Simulation summary

| compound | space group | theory | remark | mean electronic relative permittivity | long-wavelength refractive index (mean over directions) |
|---|---|---|---|---|---|
| Cs2TaSI5 | I4mm | DFT (PBEsol) | doubtful | 5.019 | 2.240 |